Simulation summary

When Mg2 Ni1 O4 Zn1 (Cmmm) is calculated with vdW-DF-cx+U+SOC (remark: not the ground state; doubtful: it includes the strain energy of another functional's geometry), the E_mix (ref. Mg₃NiO₄ and Zn₃NiO₄, both Cmmm) is -10.84 meV/atom.